According to DD-r2SCANH with spin-orbit coupling, ZnGaPS (R3m) has a calculated band gap of 3.01 eV.